DFT results

## OH-terminated m-ZrO<sub>2</sub>(-111) (4.5 bridging OH nm⁻²), surface Zr atom (bonded to 6 O, and to N of the adsorbate; 1.6 Å below the adsorbate-free surface's top heavy atom) beside intact adsorbed NH3, adsorption density 0.75 nm⁻²
PBEsol ΔSCF on r2SCAN+rVV10 geometries results
remark: its lab check passed, but had no case like this; its calibration, in a metal, may not carry over; a bond of the surface opens; less sure for a transition metal in a compound
Zr 3d5/2 BE (vs. E<sub>vac</sub> of the adsorbate-free surface, one-point calibration to experiment): 185.49 eV

## dehydrated a-SiO<sub>2</sub> surface carrying free OH groups (1.4 per nm²) alongside strained, exposed Si atoms, Zr atom (bonded to 4 N, and to O of the surface) of intact adsorbed Zr(NEtMe)4, adsorption density 0.69 nm⁻²
r2SCAN ΔSCF on r2SCAN+rVV10 geometries results
remark: its lab check passed, but had no case like this; one small patch, and a learned potential made the glass; the surface is metastable, as it has a lower form; its calibration, in a metal, may not carry over; at best metastable, as a reacted form is lower; less sure for a transition metal in a compound
Zr 3d5/2 BE (vs. E<sub>vac</sub> of the adsorbate-free surface, one-point calibration to experiment): 186.18 eV